Calculated properties

formula & symmetry & functional & result \\
\hline
Hf$_{3}$Zr$_{3}$FeAl$_{2}$ intermetallic & #189 & r²SCAN & absolute value of eQV_zz/h at the aluminum nucleus 10.8 MHz; highest nuclear quadrupole resonance frequency of aluminum 3.23 MHz \\
Eu$_{3}$Ni$_{4}$Ga$_{4}$ intermetallic & #217 & r²SCAN & absolute value of eQV_zz/h at the nickel nucleus 0.897 MHz; highest nuclear quadrupole resonance frequency of nickel 0.494 MHz; V$_{zz}$ at the Ga nucleus -9.02 ×10²¹ V/m²; η of the EFG at Ga 0.03; absolute value of eQV_zz/h at the gallium nucleus 37.3 MHz; highest nuclear quadrupole resonance frequency of gallium 18.7 MHz \\
Ca2Rh5ZnSi2 & P4/mbm & r²SCAN & absolute value of eQV_zz/h at the zinc nucleus 4.95 MHz; highest nuclear quadrupole resonance frequency of zinc 1.48 MHz; V$_{zz}$ at the Si nucleus -0.72 ×10²¹ V/m²; η of the EFG at Si 0.85 \\
Sc$_{2}$Pt$_{2}$Ga intermetallic & #15 & r²SCAN & absolute value of eQV_zz/h at the gallium nucleus 18.9 MHz; highest nuclear quadrupole resonance frequency of gallium 9.44 MHz \\
CaCoSn$_{2}$ intermetallic & #63 & r²SCAN & absolute value of eQV_zz/h at the cobalt nucleus 42.0 MHz; highest nuclear quadrupole resonance frequency of cobalt 8.75 MHz; V$_{zz}$ at the Sn nucleus 14.9 ×10²¹ V/m²; η of the EFG at Sn 0.29 \\
CaMgIn intermetallic & #62 & r²SCAN & absolute value of eQV_zz/h at the magnesium nucleus 3.12 MHz; highest nuclear quadrupole resonance frequency of magnesium 0.898 MHz; V$_{zz}$ at the In nucleus 7.68 ×10²¹ V/m²; η of the EFG at In 0.55; absolute value of eQV_zz/h at the indium nucleus 143 MHz; highest nuclear quadrupole resonance frequency of indium 23.3 MHz \\
MnV$_{3}$S$_{6}$ (manganese vanadium sulfide) & #182 & r²SCAN & absolute value of eQV_zz/h at the sulfur nucleus 5.57 MHz; highest nuclear quadrupole resonance frequency of sulfur 3.02 MHz \\
delta′-NbN & P63/mmc & r²SCAN & absolute value of eQV_zz/h at the nitrogen nucleus 0.372 MHz; highest nuclear quadrupole resonance frequency of nitrogen 0.279 MHz \\
PdPt2B & Pnma & r²SCAN & absolute value of eQV_zz/h at the boron nucleus 0.681 MHz; highest nuclear quadrupole resonance frequency of boron 0.372 MHz \\
Zr$_{4}$NbAl$_{3}$ intermetallic & #140 & r²SCAN & absolute value of eQV_zz/h at the niobium nucleus 105 MHz; highest nuclear quadrupole resonance frequency of niobium 17.5 MHz \\
La$_{6}$BiSe$_{3}$S$_{2}$ & #12 & r²SCAN+rVV10 & absolute value of eQV_zz/h at the sulfur nucleus 1.14 MHz; highest nuclear quadrupole resonance frequency of sulfur 0.571 MHz \\
MgPtGa intermetallic & #194 & r²SCAN & absolute value of eQV_zz/h at the gallium nucleus 47.1 MHz; highest nuclear quadrupole resonance frequency of gallium 23.5 MHz \\
SrHI2 & C2/m & r²SCAN+rVV10 & absolute value of eQV_zz/h at the hydrogen nucleus 0.212 MHz; highest nuclear quadrupole resonance frequency of hydrogen 0.162 MHz \\
CaZn$_{4}$Ge$_{3}$ (calcium zinc germanide) & #123 & r²SCAN & absolute value of eQV_zz/h at the zinc nucleus 3.36 MHz; highest nuclear quadrupole resonance frequency of zinc 0.891 MHz \\
cubic Sr$_{2}$NiIrO$_{6}$ & - & r²SCAN+U & absolute value of eQV_zz/h at the nickel nucleus 0.569 MHz; highest nuclear quadrupole resonance frequency of nickel 0.285 MHz; V$_{zz}$ at the O nucleus 10.0 ×10²¹ V/m²; η of the EFG at O 0.00; absolute value of eQV_zz/h at the oxygen nucleus 6.19 MHz; highest nuclear quadrupole resonance frequency of oxygen 1.86 MHz \\
LaPd2Ag & Pmmn & r²SCAN & absolute value of eQV_zz/h at the palladium nucleus 116 MHz; highest nuclear quadrupole resonance frequency of palladium 34.0 MHz; V$_{zz}$ at the Ag nucleus -8.71 ×10²¹ V/m²; η of the EFG at Ag 0.32 \\